Calculated properties

Formula  Symmetry  Case  Theory  Remark  Result
gas-phase transition structure for abstraction by H from MoO2Br2, forming MoO2Br and HBr  -  reaction path with spin multiplicity 2  ωB97X-D3(BJ)  -  Mo-Br distance (breaking bond) 2.57 Å; Mo-Br Mayer bond order (breaking bond) 0.72; H-Br distance (forming bond) 1.95 Å; H-Br Mayer bond order (forming bond) 0.29
amorphous In-Ga-Zn-O (In:Ga:Zn = 1:1:2)  -  O atom (bonded to 2 In and 2 Zn; 2.87 Å from the defect) at an O vacancy holding one H (charge +1; as H on metal; the missing O was bonded to 1 In, 1 Ga and 2 Zn; nearest metals Zn at 1.9 Å, Ga at 1.9 Å, In at 2.2 Å, Zn at 2.4 Å and In at 3.4 Å)  r²SCAN  such values missed their lab check; a learned potential made the glass  quadrupole coupling C_Q of ¹⁷O -2.61 MHz; field-gradient asymmetry η 0.82
Al3Sc  Pm-3m  Rh at the Al position  RPBE on r²SCAN geometries  not checked against measurements  solution energy (against bulk Rh and bulk Al) -1.30 eV
the aqueous cleavage of the In-Sb bond of In(OH)2(H2O)-SbH2 (a cluster model of InSb) by HCl  -  3 further explicit waters, etchant at 1 mol/L, its parts already together, an alternative to the lowest path found, a path on which the metal first binds the new group  PBE0-D3(BJ)/SMD//B3LYP-D4  this method missed its lab check; the vibrations don't confirm a saddle; the metal has fewer neighbors than in many solids, so may react far more easily than its film; the metal may hold too few waters; ωB97M-V's barriers on metals are below measured ones  Gibbs energy barrier at 25 °C (largest rise from the reactants or any minimum reached first) 136.4 kJ/mol
Si(001) with an overlayer of HfO2  -  Si atom (bonded to 1 H at 1.48 Å and 3 Si at 2.34 to 2.40 Å; 0.6 Å into the Si from the interface) in a stack  HSE06  one small model of the interface  intrinsic-atomic-orbital (IAO) charge of Si (ground state) 0.05 e
amorphous SiO2 with 4.1 OH per nm², carrying the product of O-H* + RuCp2 → O-Ru(C5H5)* + CpH  -  reaction Ru(C5H5)* + H2 → RuH* + CpH, 1.45 nm² supercell  r²SCAN+rVV10  not checked against measurements; a lower path may exist; a structure isn't fully relaxed; one patch of a glass that a learned potential made; the precursor's own reaction is doubtful; the slab has a lower form  activation barrier (from the adsorbed state) 1.33 eV; transition-state energy (relative to the separated reactants) 0.94 eV
transformation of Sb(OH)2(OSb(OH)2) into SbCl(OH)2 and Sb(OH)3 by reaction with HCl under aqueous conditions  -  in pure water, 1 M undissociated molecules, continuum solvation only  ωB97M-V/C-PCM//B3LYP-D4  checked against only a few measurements  Gibbs energy of reaction at 25 °C -37.4 kJ/mol
RuAl  Pm-3m  substitutional Ti on the Al sublattice at an anti-phase boundary on (110), R = 1/2[1-11], after in-plane sliding away from the ideal structure  PBEsol on r²SCAN geometries  not checked against measurements  segregation energy (on the site nearest the fault plane, negative if bound) -0.045 eV
vacancy-compensated Zn-doped Pca2₁ Hf0.5Zr0.5O2, Zn on 3.12% of cation sites and vacancies on 1.56% of O sites  -  (111)-oriented film at -2% biaxial strain, single Zr16Hf15ZnO63 special quasirandom structure  LDA  not checked against measurements  mean static permittivity (at fixed strain) 22.4; static permittivity normal to the film (at fixed strain) 23.4; mean optical permittivity 5.30; static permittivity along the long axis a (at fixed strain) 19.2; static permittivity along b (at fixed strain) 23.4; static permittivity along the polar axis c (at fixed strain) 24.6
bare (110) face of tungsten  -  reaction [C4H7O]* + Mo(NtBu)2(NMe2)2 → NMe2* + [C4H7O]Mo(NtBu)2(NMe2)* (Mo(NtBu)2(NMe2)2 = bis(tert-butylimido)bis(dimethylamido)molybdenum) at a full inhibitor layer of butanal (bound by butanal → C4H7O* + ½ H2; 4.0 per nm²), 1.48 nm² supercell  rev-vdW-DF2//r²SCAN+rVV10  not checked against measurements; a higher saddle may lie on the way; the top may be a constrained point on the way into the layer  transition-state energy (relative to the separated reactants) 3.35 eV; activation barrier (from the adsorbed state) 3.91 eV
amorphous In-Ga-Zn oxide (In:Ga:Zn = 1:1:4)  -  In atom (bonded to 5 O; to 6 O without the defect; 3.77 Å from the defect) at interstitial H (charge -1; as H on metal; nearest metals Zn at 1.6 Å, Zn at 1.7 Å, Zn at 2.9 Å, Ga at 3.2 Å and In at 3.5 Å)  r²SCAN  not checked against measurements; a learned potential made the glass; usually not the lowest form at this charge; includes a lasting rearrangement of the glass; without the cell's charged background, about 0.2 eV higher per unit of positive charge; with the core hole its sign may differ  initial-state In 1s binding-energy shift (relative to its element's mean in the defect-free film) 0.06 eV; initial-state In 1s binding-energy shift (relative to the same atom without the defect) 0.03 eV
gaseous ZrClBr2⁻  -  anion of: dibromochlorozirconium  ωB97M-V//ωB97X-D3(BJ)  a ground state's spin is unsure  ground-state spin multiplicity 3